DFT results

At the DD-PBE0 on HSE06 geometries level, Ga on Al's site next to Y on Al's site in wurtzite AlN (P63mc) (charge +1, spin 1/2, about C1 symmetry, nucleus: Al with 4 N at 1.85 to 1.91 Å, 1.91 Å from the atom with the most spin) shows a ²⁷Al CQ of 7.77 MHz and a Voronoi atomic spin population ρ of -0.006 electrons.

According to DD-PBE0 on HSE06 geometries, the silicon-nitrogen pair (Si(Al)–N(O)) in theta-Al₂O₃ (charge +1, spin 1/2, on the Al site with 4 O at a mean 1.77 Å and the O site with 3 Al at a mean 1.79 Å, about C1 symmetry, nucleus: Al with 5 O at 1.87 to 2.00 Å and 1 N at 1.97 Å, 1.97 Å from the atom with the most spin) has a ²⁷Al CQ of 3.84 MHz and a Voronoi atomic spin population ρ of -0.004 electrons.